Relaxed structures from a DFT study of interstitial H near the interface of HfO2/SiO2 on Si0.75Ge0.25(001) strained to Si

They can include metastable forms and reference structures, such as a clean host or a free molecule. Learned potentials proposed many of the starting structures, and made any amorphous part.

A periodic cell (Ge22H5Hf33O130Si100, charge +1), relaxed in HSE06:
290
Lattice="10.8885 0 0 0 10.8885 0 1.0626 -0.3853 38.1647" pbc="T T T"
O 2.831 2.776 0.131
Si 4.037 3.868 0.24
O 8.301 8.151 0.179
Si 9.469 9.278 0.217
Si 1.586 1.754 0.345
Si 1.99 7.072 0.3
Si 4.057 9.404 0.288
Si 7.195 6.993 0.416
Si 7.488 1.81 0.505
Si 9.123 3.574 0.506
Si 0.236 8.146 1.509
Ge 2.816 0.066 1.556
Si 8.506 0.06 1.646
Si 5.665 2.784 1.625
Si 3.06 5.52 1.644
Ge 5.571 8.19 1.638
Ge 8.289 5.396 1.748
Ge 0.049 2.76 1.777
Si 4.281 1.385 2.943
Ge 1.54 4.228 2.993
Si 9.799 6.799 2.961
Si 1.505 9.531 2.977
Ge 7.003 9.627 2.969
Si 6.899 4.101 3.145
Si 4.321 6.815 3.118
Si 9.749 1.3 3.187
Ge 2.912 2.749 4.349
Ge 8.388 8.168 4.339
Si 5.596 0.052 4.372
Si 8.328 2.723 4.429
Si 0.183 5.518 4.434
Si 2.896 8.212 4.37
Si 0.245 -0.038 4.474
Si 5.635 5.483 4.519
Si 6.953 1.377 5.747
Si 1.547 6.867 5.746
Si 1.573 1.381 5.796
Si 4.238 4.113 5.776
Si 9.716 4.108 5.773
Si 7.03 6.842 5.817
Si 9.723 9.526 5.767
Si 4.269 9.562 5.763
Ge 8.332 0.009 7.122
Ge 5.584 2.723 7.138
Si 11.078 2.745 7.146
Ge 2.883 5.492 7.146
Si 2.953 0.061 7.156
Si 8.393 5.482 7.164
Si 5.645 8.209 7.15
Ge 11.051 8.159 7.164
Si 9.713 1.382 8.499
Si 1.525 4.113 8.532
Ge 6.97 4.13 8.524
Si 4.3 6.831 8.513
Ge 1.551 9.591 8.525
Si 4.271 1.381 8.588
Si 9.705 6.809 8.588
Si 6.987 9.547 8.552
Si 5.672 0.033 9.93
Si 11.011 0.029 9.888
Ge 8.322 2.696 9.928
Si 2.922 2.809 9.896
Si 5.595 5.481 9.919
Si 11.081 5.457 9.934
Ge 2.959 8.2 9.922
Si 8.342 8.192 9.927
Si 1.521 1.414 11.12
Si 9.697 4.096 11.243
Si 6.945 6.843 11.248
Si 4.283 4.131 11.344
Si 1.58 6.805 11.281
Si 4.36 9.564 11.284
Si 9.673 9.568 11.317
Si 6.979 1.34 11.396
Ge 2.923 0.112 12.486
Ge 11.023 2.666 12.562
Ge 8.247 5.435 12.644
Si 11.125 8.231 12.612
Si 5.63 2.744 12.739
Si 2.969 5.566 12.708
Si 8.336 -0.017 12.796
Ge 5.664 8.181 12.754
Si 9.859 6.692 13.79
Ge 1.512 4.128 13.867
Si 1.64 9.603 13.885
Si 4.228 1.37 14.031
Si 9.748 1.316 14.083
Si 6.952 4.077 14.164
Si 4.234 6.915 14.21
Ge 7.034 9.51 14.322
Si 2.584 2.533 15.248
Si 0.521 0.172 15.313
Si 8.674 2.952 15.337
Si 10.837 5.243 15.283
Si 5.026 10.468 15.343
Si 3.254 8.783 15.36
Si 5.841 5.738 15.46
O 1.52 1.4 15.721
O 9.76 4.115 15.785
O 7.138 6.683 15.806
H 0.707 5.892 16.362
Si 7.533 8.165 16.352
O 3.033 3.314 16.584
H 5.301 0.015 16.741
O 8.159 2.185 16.675
O 11.191 10.247 16.715
O 2.475 8.668 16.822
O 5.141 5.418 16.891
O 8.916 8.047 17.188
H 6.495 8.671 17.282
Si 1.281 9.373 17.697
Si 2.584 3.385 18.144
O 6.472 3.54 18.05
Si 7.856 2.709 18.185
O 1.065 3.988 18.243
O 10.059 5.907 18.206
Si 5.324 4.647 18.3
Si 9.814 7.489 18.431
O 11.236 8.251 18.385
O 9.226 3.471 18.639
O 2.67 1.906 18.749
O 3.829 4.22 18.785
O 1.968 10.279 18.837
Si 10.504 4.478 18.853
O 7.455 1.494 19.139
O 5.96 5.565 19.464
Si 2.066 0.763 19.705
O 9.034 7.735 19.843
O 0.562 1.267 20.067
O 6.675 10.064 20.153
Si 7.534 0.538 20.434
O 10.719 4.696 20.416
O 9.131 0.26 20.609
O 2.935 0.581 21.039
Si 6.386 5.19 20.991
Si 10.39 1.028 21.239
O 7.823 4.526 21.253
Si 9.197 7.985 21.443
Hf 5.994 8.799 21.495
O 5.27 4.171 21.606
O 6.387 6.663 21.68
O 7.074 1.2 21.819
O 3.237 5.761 21.846
O 10.357 8.951 21.806
Hf 9.701 4.452 22.035
O 4.148 8.223 22.029
O 10.026 2.407 22.079
O 7.851 8.561 22.243
O 2.855 3.146 22.344
O 9.315 6.568 22.271
O 1.554 7.712 22.327
Si 3.88 4.374 22.373
O 11.047 0.279 22.514
Si 3.014 7.195 22.545
O 5.401 10.265 22.762
Hf 3.141 1.039 22.96
O 11.273 4.802 23.333
Hf 0.704 9.238 23.32
Hf 7.571 6.641 23.525
O 2.599 9.96 23.459
Hf 6.578 0.846 23.715
O 4.892 1.94 23.757
O 1.586 1.82 23.899
O 3.834 4.606 24.025
O 6.465 5.011 24.001
Hf 10.437 1.541 24.139
O 8.85 4.86 24.128
O 8.404 1.983 24.183
O 3.349 7.221 24.217
O 5.873 7.614 24.22
Hf 4.437 9.203 24.32
Hf 1.842 3.83 24.361
O 11.462 7.827 24.842
Hf 10.422 6.033 24.915
O 10.642 10.608 24.914
O 8.729 7.441 24.97
O 6.219 10.154 25.075
O 3.711 0.329 25.245
Hf 7.491 3.606 25.198
Hf 5.035 5.918 25.168
O 11.003 3.063 25.438
O 1.374 5.483 25.636
O 6.572 1.676 25.71
Hf 4.534 2.188 25.893
O 2.711 3.006 26.071
O 5.578 4.007 26.105
Hf 2.152 7.315 26.194
O 3.705 8.774 26.211
O 6.696 6.264 26.5
O 3.751 6.026 26.686
O 8.606 9.765 26.702
O 9.786 5.992 26.788
Hf 6.823 -0.251 26.941
O 1.454 0.771 27.034
Hf 8.298 7.579 26.969
Hf 10.523 10.425 26.972
O 7.981 3.751 27.09
O 1.277 9.118 27.053
Hf 3.014 10.469 27.097
O 9.925 1.454 27.218
Hf 0.932 2.707 27.343
O 4.688 0.894 27.527
O 6.505 8.814 27.74
Hf 6.507 4.916 28.075
O 1.939 6.896 28.246
O 9.971 7.929 28.203
O 7.258 1.134 28.363
O 10.382 3.908 28.38
O 2.239 3.778 28.498
Hf 8.869 2.493 28.559
O 4.905 3.674 28.639
Hf 3.375 5.462 28.671
O 8.02 6.171 28.722
Hf 9.952 5.851 28.928
O 5.214 6.39 29.022
O 10.617 10.324 29.047
O 2.765 9.714 29.054
Hf 0.828 8.505 29.155
Hf 5.592 1.879 29.378
O 0.916 1.862 29.534
O 7.293 3.461 29.585
Hf 5.766 8.327 29.57
O 5.401 10.475 29.821
O 3.729 1.503 30.076
O 11.062 6.93 30.292
O 9.262 1.866 30.447
Hf 2.351 2.962 30.38
O 2.891 5.098 30.553
O 7.377 8.209 30.552
Hf 3.609 10.361 30.699
Hf 10.887 0.479 30.76
O 9.536 4.643 30.929
O 4.409 8.475 31.074
O 0.894 9.352 31.062
O 5.85 2.489 31.42
Hf 7.923 3.233 31.575
O 1.942 0.84 31.776
O 1.058 3.68 31.838
Si 10.578 4.488 32.142
Si 7.71 8.402 32.117
O 3.503 3.379 32.239
O 7.069 4.915 32.26
Hf 11.155 7.855 32.314
O 2.393 7.207 32.436
O 9.167 7.839 32.381
O 9.875 0.09 32.454
O 7.461 9.945 32.498
Hf 2.512 5.181 32.629
Si 4.824 2.591 32.685
O 7.809 1.701 32.815
O 11.236 5.803 32.792
O 6.502 7.584 32.931
O 3.212 9.834 32.876
Si 8.407 0.24 33.1
O 4.247 1.114 33.059
O 4.727 5.945 33.119
Hf 4.053 7.946 33.134
Si 2.74 0.467 33.164
O 9.768 3.577 33.249
Si 6.374 5.935 33.263
O 5.422 3.305 34.025
O 11.188 8.705 34.111
O 1.916 0.777 34.48
O 2.432 5.192 34.593
O 8.259 0.056 34.724
O 7.182 5.838 34.678
Si 9.977 3.422 34.904
O 3.417 7.602 34.995
O 11.502 2.875 35.255
O 8.792 2.489 35.446
O 9.262 7.451 35.429
O 3.48 2.522 35.516
Si 5.103 2.78 35.546
O 9.623 4.895 35.453
Si 10.756 8.125 35.539
Si 1.948 1.948 35.605
Si 8.483 6.049 35.632
Si 2.439 6.442 35.608
Si 7.799 1.23 35.726
O 6.189 1.558 35.682
O 11.827 6.976 35.912
O 5.433 3.768 36.806
O 10.803 9.198 36.793
O 1.855 1.253 37.067
O 2.845 5.866 37.082
O 7.862 5.984 37.133
O 8.103 0.769 37.238
H 5.774 9.594 37.251
H 10.687 3.63 37.359
O 3.997 7.93 37.994

A periodic cell (Ge22H5Hf33O130Si100, net moment 1 μB), relaxed in HSE06:
290
Lattice="10.8885 0 0 0 10.8885 0 1.0626 -0.3853 38.1647" pbc="T T T"
O 2.812 2.781 0.109
Si 4.019 3.872 0.241
O 8.278 8.158 0.153
Si 9.448 9.283 0.215
Si 1.569 1.759 0.345
Si 1.965 7.078 0.305
Si 4.026 9.41 0.279
Si 7.175 7 0.412
Si 7.468 1.818 0.508
Si 9.099 3.583 0.502
Si 0.209 8.151 1.51
Ge 2.794 0.071 1.555
Si 8.483 0.066 1.64
Si 5.642 2.789 1.624
Si 3.039 5.525 1.64
Ge 5.544 8.197 1.623
Ge 8.266 5.405 1.744
Ge 10.916 2.768 1.766
Si 4.257 1.393 2.943
Ge 1.516 4.235 2.986
Si 9.77 6.808 2.964
Si 1.478 9.539 2.975
Ge 6.973 9.636 2.955
Si 6.874 4.111 3.141
Si 4.296 6.826 3.11
Si 9.727 1.309 3.177
Ge 2.885 2.757 4.344
Ge 8.351 8.182 4.328
Si 5.572 0.057 4.366
Si 8.305 2.731 4.421
Si 0.161 5.523 4.426
Si 2.87 8.218 4.364
Si 0.215 -0.028 4.468
Si 5.606 5.495 4.512
Si 6.93 1.385 5.738
Si 1.52 6.871 5.74
Si 1.542 1.394 5.791
Si 4.207 4.126 5.769
Si 9.693 4.115 5.765
Si 6.992 6.863 5.809
Si 9.685 9.539 5.754
Si 4.24 9.569 5.755
Ge 8.307 0.023 7.12
Si 2.92 0.067 7.14
Ge 5.56 2.734 7.119
Si 11.052 2.755 7.147
Ge 2.855 5.498 7.145
Si 8.364 5.501 7.135
Ge 11.006 8.161 7.14
Si 5.604 8.221 7.155
Si 9.685 1.395 8.504
Si 1.493 4.129 8.539
Ge 6.95 4.153 8.488
Si 4.259 6.841 8.525
Ge 1.502 9.593 8.489
Si 6.954 9.564 8.548
Si 4.237 1.395 8.563
Si 9.665 6.815 8.575
Si 10.988 0.019 9.873
Si 5.633 0.064 9.912
Ge 8.304 2.745 9.901
Si 2.899 2.814 9.884
Si 5.586 5.482 9.9
Si 11.032 5.468 9.93
Ge 2.869 8.196 9.904
Si 8.302 8.198 9.914
Si 1.495 1.412 11.101
Si 6.925 6.835 11.248
Si 4.279 9.581 11.213
Si 6.936 1.421 11.349
Si 4.273 4.14 11.324
Si 9.649 4.128 11.266
Si 1.472 6.843 11.306
Si 9.642 9.564 11.304
Ge 2.905 0.126 12.474
Ge 10.993 2.653 12.526
Si 2.915 5.559 12.631
Ge 5.556 8.18 12.647
Si 8.279 0.027 12.684
Ge 8.28 5.493 12.672
Si 11.017 8.221 12.688
Si 5.622 2.794 12.773
Ge 1.566 4.059 13.812
Si 1.588 9.632 13.858
Si 4.248 1.339 14.039
Si 9.692 1.295 14.03
Si 9.681 6.843 14.074
Si 4.124 6.928 14.13
Ge 6.903 9.562 14.109
Si 6.952 4.175 14.194
Si 2.61 2.503 15.21
Si 10.918 5.167 15.154
Si 0.49 0.199 15.291
Si 8.682 2.952 15.296
Si 3.201 8.794 15.316
Si 5.019 10.408 15.334
Si 5.755 5.884 15.422
O 1.496 1.419 15.707
O 9.902 3.978 15.699
O 6.758 7.174 15.717
Si 8.36 7.006 16.011
H 0.739 5.78 16.299
H 8.421 5.597 16.466
O 3.072 3.289 16.552
H 5.328 -0.068 16.732
O 8.187 2.201 16.662
O 11.172 10.278 16.71
O 2.439 8.672 16.797
O 5.196 5.468 16.895
O 8.877 7.9 17.278
Si 1.271 9.404 17.675
Si 2.656 3.365 18.111
O 6.533 3.568 18.066
Si 7.912 2.723 18.165
O 1.14 3.947 18.269
Si 5.377 4.671 18.277
O 10.22 5.909 18.305
O 11.23 8.318 18.428
Si 9.866 7.468 18.495
O 9.285 3.478 18.629
O 2.757 1.897 18.748
O 3.89 4.214 18.755
O 1.987 10.296 18.817
Si 10.591 4.44 18.872
O 7.52 1.517 19.146
O 5.985 5.579 19.474
Si 2.113 0.768 19.686
O 9.078 7.708 19.906
O 0.619 1.297 20.073
O 6.735 10.07 20.162
Si 7.591 0.549 20.428
O 10.779 4.607 20.454
O 9.187 0.261 20.622
O 2.974 0.569 21.031
Si 6.409 5.185 20.989
Si 10.45 1.03 21.24
O 7.85 4.531 21.27
Si 9.224 7.972 21.492
Hf 6.034 8.79 21.474
O 5.295 4.165 21.612
O 6.407 6.651 21.7
O 7.122 1.2 21.821
O 3.26 5.758 21.853
O 10.355 8.961 21.877
Hf 9.726 4.436 22.041
O 10.057 2.389 22.108
O 4.191 8.217 22.063
O 2.872 3.142 22.34
O 9.356 6.556 22.322
O 1.588 7.722 22.325
O 7.863 8.538 22.272
Si 3.901 4.367 22.371
O 11.13 0.284 22.509
Si 3.042 7.191 22.553
O 5.457 10.242 22.756
Hf 3.155 1.038 22.943
O 11.293 4.795 23.35
Hf 0.744 9.242 23.337
Hf 7.583 6.617 23.539
O 2.645 9.959 23.464
Hf 6.607 0.837 23.704
O 4.911 1.917 23.747
O 1.62 1.822 23.918
O 3.856 4.59 24.028
O 6.48 4.986 24.016
Hf 10.467 1.537 24.136
O 8.432 1.969 24.2
O 8.867 4.844 24.156
O 3.366 7.205 24.226
O 5.894 7.588 24.254
Hf 4.474 9.187 24.314
Hf 1.864 3.828 24.371
O 11.487 7.822 24.849
Hf 10.438 6.03 24.916
O 10.668 10.602 24.914
O 8.742 7.431 24.983
O 6.243 10.145 25.075
Hf 7.513 3.59 25.211
Hf 5.051 5.899 25.181
O 3.734 0.322 25.263
O 11.023 3.051 25.447
O 1.388 5.477 25.648
O 6.587 1.664 25.709
Hf 4.549 2.173 25.887
O 2.732 3.004 26.085
O 5.596 3.993 26.125
Hf 2.173 7.308 26.2
O 3.723 8.766 26.21
O 6.713 6.252 26.515
O 3.766 6.014 26.696
O 8.626 9.757 26.706
O 9.804 5.987 26.795
Hf 6.845 -0.254 26.938
O 1.472 0.762 27.04
Hf 8.313 7.569 26.976
Hf 10.543 10.418 26.974
O 7.998 3.742 27.103
O 1.296 9.111 27.058
Hf 3.035 10.461 27.098
O 9.941 1.444 27.226
Hf 0.95 2.699 27.347
O 4.705 0.896 27.537
O 6.515 8.815 27.743
Hf 6.522 4.907 28.087
O 9.987 7.923 28.208
O 1.959 6.894 28.254
O 7.273 1.127 28.367
O 10.398 3.9 28.385
O 2.25 3.775 28.506
Hf 8.886 2.484 28.566
O 4.916 3.678 28.662
Hf 3.393 5.455 28.68
O 8.038 6.162 28.731
Hf 9.969 5.843 28.931
O 5.229 6.389 29.03
O 10.633 10.318 29.049
O 2.782 9.707 29.059
Hf 0.844 8.498 29.159
Hf 5.603 1.872 29.382
O 0.927 1.854 29.537
O 7.306 3.449 29.592
Hf 5.772 8.328 29.57
O 5.413 10.478 29.833
O 3.737 1.5 30.078
O 11.078 6.922 30.293
Hf 2.359 2.957 30.384
O 9.276 1.86 30.454
O 7.385 8.207 30.548
O 2.897 5.095 30.559
Hf 3.619 10.361 30.706
Hf 10.898 0.472 30.765
O 9.545 4.64 30.926
O 4.417 8.474 31.077
O 0.903 9.346 31.065
O 5.856 2.484 31.424
Hf 7.932 3.227 31.58
O 1.95 0.835 31.776
O 1.062 3.674 31.841
Si 10.583 4.484 32.141
Si 7.716 8.393 32.115
O 3.507 3.373 32.24
O 7.07 4.911 32.252
Hf 11.161 7.85 32.319
O 2.396 7.203 32.437
O 9.172 7.826 32.373
O 9.881 0.082 32.456
O 7.469 9.935 32.499
Hf 2.516 5.176 32.635
Si 4.829 2.587 32.688
O 7.813 1.689 32.809
O 11.24 5.797 32.794
O 6.505 7.576 32.924
O 3.216 9.83 32.879
Si 8.412 0.232 33.103
O 4.252 1.108 33.057
O 4.728 5.94 33.114
Hf 4.056 7.941 33.138
Si 2.744 0.463 33.167
O 9.762 3.574 33.242
Si 6.375 5.927 33.258
O 5.423 3.306 34.024
O 11.181 8.709 34.106
O 1.911 0.773 34.475
O 2.435 5.19 34.594
O 8.257 0.052 34.725
O 7.181 5.831 34.67
Si 9.971 3.42 34.902
O 3.416 7.597 34.992
O 11.497 2.873 35.24
O 8.782 2.488 35.432
O 9.619 4.896 35.441
O 9.255 7.45 35.413
O 3.473 2.52 35.499
Si 5.097 2.78 35.547
Si 10.748 8.128 35.536
Si 1.942 1.946 35.602
Si 8.478 6.049 35.63
Si 2.434 6.441 35.612
Si 7.791 1.229 35.725
O 6.181 1.554 35.67
O 11.818 6.975 35.892
O 5.424 3.769 36.801
O 10.794 9.199 36.786
O 1.845 1.252 37.058
O 2.827 5.866 37.083
O 7.853 5.984 37.124
O 8.091 0.775 37.234
H 5.734 9.599 37.235
H 10.652 3.629 37.346
O 3.962 7.939 37.981
